Calculated properties

chalcopyrite CdSnAs2 (I-42d) / N12 / lowest Γ-point phonon frequency excluding acoustic modes (imaginary reported as negative) 43.41 cm⁻¹